Calculated properties

Formula & Space group & System & Theory & Result \\
\hline
Ag2BeSnTe4(110) & I-42m & outermost layer BeSnTe2, subsurface Te and, on the other side, outermost layer Te, subsurface 2 Ag & r2SCAN+rVV10 & mean surface energy 0.43 J/m²; mean tensile surface stress averaged over directions 0.7 N/m \\
La2Ni5C3(001) & P4/mbm & outermost layer La2Ni, subsurface Ni4C3 and, on the other side, outermost layer Ni4C3, subsurface La2Ni & r2SCAN & mean surface energy 1.59 J/m²; mean tensile surface stress averaged over directions 1.8 N/m \\
RuB & P-6m2 & (10-10) surface, ending in Ru over B and, on the other side, ending in B over Ru & r2SCAN & mean surface energy 2.88 J/m²; mean tensile surface stress averaged over directions 1.8 N/m \\
AgMn3Cr8S16(10-11) & R3m & outermost layer a half-occupied layer of S, subsurface S and, on the other side, outermost layer a half-occupied layer of S, subsurface Cr & r2SCAN & mean surface energy 0.85 J/m²; mean tensile surface stress averaged over directions 0.5 N/m \\
VCr2Ga & Ama2 & (011) surface, ending in half a plane of Cr over Cr2Ga and, on the other side, ending in half a plane of Cr over VCrGa & r2SCAN & mean surface energy 1.98 J/m²; mean tensile surface stress averaged over directions 1.0 N/m \\
Hf2TlC MAX phase(0001) & - & outermost layer Hf, subsurface C and, on the other side, outermost layer Tl, subsurface Hf & r2SCAN & mean surface energy 1.80 J/m²; mean tensile surface stress averaged over directions 3.0 N/m \\
Y2Rh3Ge5(110) & Ibam & outermost layer Ge, subsurface 2 Rh and, on the other side, outermost layer Y, subsurface 2 Ge & r2SCAN & mean surface energy 1.42 J/m²; mean tensile surface stress averaged over directions 1.8 N/m \\
SnNbSe2(10-11) & P63/mmc & outermost layer Sn, subsurface Se and, on the other side, outermost layer Se, subsurface Se and Nb & r2SCAN & mean surface energy 0.84 J/m²; mean tensile surface stress averaged over directions -0.2 N/m \\
BaZn(CO3)F2(0001) & P63/m & outermost layer ZnCO3, subsurface F and, on the other side, outermost layer F, subsurface Ba & r2SCAN & mean surface energy 0.51 J/m²; filled surface states above valence top 0.17 eV; mean tensile surface stress averaged over directions 1.1 N/m \\
C16H12CdCl2N4O2(100) & C2/c & outermost layer H, subsurface H and C and, on the other side, outermost layer Cl, subsurface Cd & r2SCAN+rVV10 & mean surface energy 0.25 J/m²; filled surface states above valence top 0.15 eV; mean tensile surface stress averaged over directions 0.2 N/m \\
Zn4Se3S & P-43m & (100) surface, ending in half a plane of Zn over SeS and, on the other side, ending in half a plane of Zn over 2 Se & r2SCAN & mean surface energy 0.63 J/m²; mean tensile surface stress averaged over directions -0.2 N/m \\
La2Mg4IrPd(001) & Amm2 & outermost layer La, subsurface 2 Mg and Ir and, on the other side, outermost layer La, subsurface 2 Mg and Pd & r2SCAN & mean surface energy 0.85 J/m²; mean tensile surface stress averaged over directions 1.2 N/m \\
barium diazenide (BaN2) & C2/c & (001) face, outermost layer N, subsurface N and, on the other side, outermost layer Ba, subsurface N & r2SCAN & mean surface energy 0.90 J/m²; mean tensile surface stress averaged over directions -0.3 N/m \\
Fe2Rh4ZnGa(101) & P4/mmm & outermost layer 2 Rh, subsurface 2 Fe and, on the other side, outermost layer ZnGa, subsurface 2 Rh & r2SCAN & mean surface energy 2.60 J/m²; mean tensile surface stress averaged over directions 2.2 N/m \\
Nb5Mn3(100) & P4/mmm & outermost layer Nb3Mn, subsurface Nb2Mn2 and, on the other side, outermost layer Nb2Mn2, subsurface Nb3Mn & r2SCAN & mean surface energy 2.98 J/m²; mean tensile surface stress averaged over directions 3.0 N/m \\
La3Pt2Si2N3(101) & I4/mmm & outermost layer a half-occupied layer of La, subsurface N and La and, on the other side, outermost layer a half-occupied layer of La, subsurface Pt & r2SCAN & mean surface energy 1.31 J/m²; mean tensile surface stress averaged over directions 0.1 N/m \\
MgCo2B2(001) & I4/mmm & outermost layer Mg, subsurface B and, on the other side, outermost layer B, subsurface 2 Co & r2SCAN & mean surface energy 1.81 J/m²; mean tensile surface stress averaged over directions -1.7 N/m \\
B6O & R-3m & (0001) surface, ending in O over 3 B and, on the other side, ending in 3 B over 3 B & r2SCAN & mean surface energy 3.33 J/m²; filled surface states above valence top 0.86 eV; mean tensile surface stress averaged over directions 1.6 N/m \\
Co2VAl & Fm-3m & (111) surface, ending in half a plane of Co over Al and, on the other side, ending in half a plane of Co over V & r2SCAN & mean surface energy 3.08 J/m²; mean tensile surface stress averaged over directions 2.1 N/m \\
CsCl-type YbPd(100) & - & outermost layer Yb, subsurface Pd and, on the other side, outermost layer Pd, subsurface Yb & r2SCAN & mean surface energy 1.52 J/m²; mean tensile surface stress averaged over directions -0.1 N/m \\
ordered AgInTe0.5S1.5(001) & C2 & outermost layer S, subsurface In and, on the other side, outermost layer Ag, subsurface Te & r2SCAN+rVV10 & mean surface energy 0.47 J/m²; mean tensile surface stress averaged over directions 0.3 N/m \\
α′-Ag3In(110) & Pm-3m & outermost layer AgIn, subsurface 2 Ag and, on the other side, outermost layer 2 Ag, subsurface AgIn & r2SCAN & mean surface energy 0.92 J/m²; mean tensile surface stress averaged over directions 0.9 N/m \\
LaCeBr4 & P2/m & (100) surface, ending in Br over Ce and, on the other side, ending in Br over La & r2SCAN+rVV10 & mean surface energy 0.33 J/m²; mean tensile surface stress averaged over directions -0.7 N/m \\
Y4Si3(211) & I-43d & outermost layer Y, subsurface Y and Si and, on the other side, outermost layer Y, subsurface Si & r2SCAN & mean surface energy 1.34 J/m²; mean tensile surface stress averaged over directions 0.7 N/m \\